{"formula": "wurtzite aluminum nitride", "sg": "P6_3mc", "case": "H_i–H_i pair, charge -1, spin 1/2, about C3v symmetry, nucleus: Al with 4 N at 1.88 to 1.89 Å, 3.83 Å from the atom with the most spin, mean of 3 alike", "xc": "HSE", "remark": "this charge is never the stable one; the isotropic part lacks core polarization", "principal ²⁷Al hyperfine value (smallest in size) [MHz]": 2.13, "principal ²⁷Al hyperfine value (middle in size) [MHz]": 2.35, "principal ²⁷Al hyperfine value (largest in size) [MHz]": 3.87}
{"formula": "alpha-aluminum oxide", "case": "H_i–Si_Al pair, charge -1, spin 1/2, about C3 symmetry, nucleus: Al with 6 O at 1.88 to 1.96 Å, 3.1 Å from the atom with the most spin", "xc": "HSE", "remark": "the isotropic part lacks core polarization", "principal ²⁷Al hyperfine value (smallest in size) [MHz]": -3.92, "principal ²⁷Al hyperfine value (middle in size) [MHz]": -6.27, "principal ²⁷Al hyperfine value (largest in size) [MHz]": -6.27}